Calculated properties

Calculations on Pt3MnO6 [Cmmm] (temperature: 300, mass of: Mn, mass: 220.0) with Boltzmann equation in PET-OMat, on a structure that the potential relaxed and DFT didn't, with Mn's mass set to 220 yield a share of the lattice thermal conductivity that is tunnelling between modes at 300 K by the Boltzmann equation in a learned potential, with one element's mass changed of 0.68 %, a share of the heat-carrying phonons' scattering that is by four-phonon collisions at 300 K by the Boltzmann equation in a learned potential, with one element's mass changed of 5.1 %, a free path beyond which half of the heat is carried at 300 K by the Boltzmann equation in a learned potential, with one element's mass changed of 72.3 nm, a lattice thermal conductivity along a at 300 K by the Boltzmann equation in a learned potential, with one element's mass changed of 19.98 W/(m K), a lattice thermal conductivity along b at 300 K by the Boltzmann equation in a learned potential, with one element's mass changed of 14.94 W/(m K) and a lattice thermal conductivity along c at 300 K by the Boltzmann equation in a learned potential, with one element's mass changed of 30.86 W/(m K). With r2SCAN+rVV10, we obtain for the (130) Al2NiZr surface [Cmcm] (no spin) a surface energy of 2.1 J/m². Calculations on WURb2Sb2O12 [C2/m] with r2SCAN yield a density of 5.89 g/cm³, an energy above competing phases of 7 meV/atom and a cohesive energy of 5.27 eV/atom. Calculations on KTe2 [C2/c] with r2SCAN yield a width of the hyperbolic range of photon energy of 2.62 eV, a chroma C* of 1, a lightness L* of 81, a redness a* of 0.00, a yellowness b* of 1 and a share of sunlight that a flat surface absorbs of 44 %. Calculations on GaYNd6 [P4/mmm] with r2SCAN yield a density of 6.41 g/cm³, an energy above competing phases of 47 meV/atom and a states at Fermi level of 0.81 per eV per atom. With r2SCAN, we obtain for Ga2Si2O7 [C2/c] (temperature: 300) a mean lattice thermal conductivity with one isotope of each element at 300 K by the Boltzmann equation in r2SCAN of 12.78 W/(m K), a share of the heat-carrying phonons' scattering that is by four-phonon collisions at 300 K by the Boltzmann equation in r2SCAN of 8.5 % and a free path beyond which half of the heat is carried at 300 K by the Boltzmann equation in r2SCAN of 109.9 nm. With r2SCAN+rVV10, we obtain for the (011) WCoYO6 surface [Pna21] (no spin) (remark: may be polar) a surface energy of 1.8 J/m². With r2SCAN, we obtain for Ni2MnGe3 [Pnma] a bulk modulus of 117 GPa. With PBEsol, we obtain for CaLi2O [P4/nmm] a resistivity at 300 K of a square wire 8 nm wide of 28.7 μΩ cm. Calculations on Hf4LaSr2TlO12 [Pm] (temperature: 300) with Boltzmann equation in PET-MAD, on a structure that the potential relaxed and DFT didn't yield a share of the lattice thermal conductivity that is tunnelling between modes at 300 K by the Boltzmann equation in a learned potential of 26.09 %, a share of the heat-carrying phonons' scattering that is by four-phonon collisions at 300 K by the Boltzmann equation in a learned potential of 5.3 %, a free path beyond which half of the heat is carried at 300 K by the Boltzmann equation in a learned potential of 5.6 nm, a lattice thermal conductivity along a at 300 K by the Boltzmann equation in a learned potential of 2.45 W/(m K), a lattice thermal conductivity along b at 300 K by the Boltzmann equation in a learned potential of 2.34 W/(m K) and a lattice thermal conductivity along c at 300 K by the Boltzmann equation in a learned potential of 2.40 W/(m K). With r2SCAN+rVV10, we obtain for the (30-1) surface of CsTl3Sn4S6 [P21] a surface energy of 0.3 J/m². With r2SCAN, we obtain for magnesium silicon nitride [Pna21] a static permittivity of 9. With Boltzmann equation in the hybrid HSE06, we obtain for CrMgP2O7 [P-1] (temperature: 600) (remark: without scattering by spins) a mean lattice thermal conductivity in HSE06 at 600 K of 2.7 W/(m K), a lattice thermal conductivity in its worst direction at 600 K by the Boltzmann equation in HSE06 of 1.72 W/(m K) and a ratio of the best direction's lattice thermal conductivity to the worst's at 600 K by the Boltzmann equation in HSE06 of 1.95. Calculations on CuAl2-type dimolybdenum boride with r2SCAN yield an energy of formation of -0.3 eV per atom. Experiment gives Mo2B (I4/mcm) a formation enthalpy of -106.8 kJ/mol, or -0.369 eV/atom (tetragonal). Calculations on Cd2SbAs [Pca21] with r2SCAN+rVV10 yield a density of 6.71 g/cm³, an energy above competing phases of 2 meV/atom and a cohesive energy of 2.24 eV/atom. With isotropic Eliashberg theory in r2SCAN, we obtain for AlB2-type NbB2 [P6/mmm] (spin-orbit: if heavy) a superconducting temperature by isotropic Eliashberg theory of 12.4 K. When it is measured, the superconducting temperature is 5.2 K (conflicting reports).